First-principles data

Ti₅Ge₃ (P6₃/mcm, no. 193), germanium-site aluminum (AlGe), 1 in 12 / r2SCAN / density of states within about 0.4 eV of the Fermi level 0.666 states/eV per atom
Al₈Mg₃Ca (P3m1, no. 156), neutral vacant aluminum site (VAl) (site 3 of 4), 36-atom cell / HSE12s / density of states within about 0.4 eV of the Fermi level 0.392 states/eV per atom